Calculated properties

substitutional Ni on a Ru site at the metastable RuAl(110)/O-terminated α-quartz SiO₂(0001) coincidence interface (preferred site, area per solute 1.26 nm², surface cell ratio 10:6, relative rotation 0°, residual SiO₂ strain 1.1% / -1%) was studied in r²SCAN (remark: an idealized interface, with no sites tried inside the SiO2; the partner has distorted; the clean interface may be only metastable; the host has moments that may be an artifact; the interface was relaxed in a higher electronic state), where its shortest Ni-O distance from the solute equals 2.06 Å, its shortest Ni-Al distance from the solute equals 2.49 Å, its shortest Ni-Ru distance from the solute equals 2.51 Å, its shortest Ni-Si distance from the solute equals 2.71 Å, its QTAIM charge of the Ni solute equals 0.19 e and its Hirshfeld magnetic moment of the nickel solute equals 1.07 Bohr magnetons.